r2SCAN predicts that CaH4P2O8 [P-1] has a density of 2.59 g/cm³, an energy above competing phases of -1 meV/atom and a cohesive energy of 4.81 eV/atom. Measurements on it find a density of 2.546 g/cm³ (triclinic, 289 K). r²SCAN+rVV10 gives antifluorite Mg$_2$Sn [Fm-3m] a density of 3.64 g/cm³, an energy above competing phases of -55 meV/atom and a cohesive energy of 2.61 eV/atom. In experiments on Mg2Sn (Fm-3m), the density is 3.57 g/cm³ (antifluorite). r2SCAN predicts that LiSc3O4 [I4/mmm] has a density of 4.13 g/cm³, an energy above competing phases of 32 meV/atom, a cohesive energy of 6.33 eV/atom and a states at Fermi level of 0.28 per eV per atom. r²SCAN+rVV10 gives Cs$_{10}$Ag$_5$MnTa$_4$Te$_{20}$ [Fddd] a density of 5.42 g/cm³, an energy above competing phases of 35 meV/atom and a cohesive energy of 3.52 eV/atom. r²SCAN+rVV10 predicts that HgBe3Te4 [P63mc] has a density of 6.10 g/cm³ and a cohesive energy of 3.15 eV/atom. HSE06 gives Ca$_9$La$_2$O$_{12}$ (calcium lanthanum oxide) [P-3m1] a density of 3.92 g/cm³ and an energy above competing phases of 111 meV/atom. r²SCAN+rVV10 predicts that W$_3$TeS$_5$ [Cm] has a density of 7.91 g/cm³, an energy above competing phases of 24 meV/atom and a cohesive energy of 5.52 eV/atom. r²SCAN+rVV10 gives Rb4AsBr3 [P21] a density of 3.54 g/cm³, an energy above competing phases of 20 meV/atom and a cohesive energy of 2.97 eV/atom. r2SCAN predicts that CuAlGeSiP$_4$ [Pc] has a density of 3.45 g/cm³, an energy above competing phases of 12 meV/atom and a cohesive energy of 4.04 eV/atom. r2SCAN predicts that intermetallic ThPt$_3$ [Cmcm] has a density of 17.16 g/cm³, an energy above competing phases of 150 meV/atom, a cohesive energy of 6.75 eV/atom and a states at Fermi level of 0.52 per eV per atom. r2SCAN predicts that GdHf16V(CN2)9N18 [P3m1] has a density of 7.83 g/cm³, an energy above competing phases of 22 meV/atom and a cohesive energy of 6.82 eV/atom. r²SCAN+U+rVV10 predicts that MgV$_2$F$_{12}$ (magnesium vanadium fluoride) [R-3] has a density of 3.27 g/cm³ and an energy above competing phases of -22 meV/atom.